Crystal  System  Theory  Remark  ¹⁷O C_Q [MHz]
Ga-Zn-O in the amorphous phase (Ga:Zn at. ratio 2:1)  O atom (bonded to 2 Ga and 1 Zn; to 2 Ga and 2 Zn without the defect; 2.86 Å from the defect) at an O vacancy (charge +2; the missing O was bonded to 2 Ga and 1 Zn; nearest metals Ga at 2.0 Å, Ga at 2.3 Å, Zn at 2.5 Å, Ga at 3.1 Å and Ga at 3.4 Å)  LAK on r²SCAN geometries  such values missed their lab check; a learned potential made the glass; includes a lasting rearrangement of the glass  4.51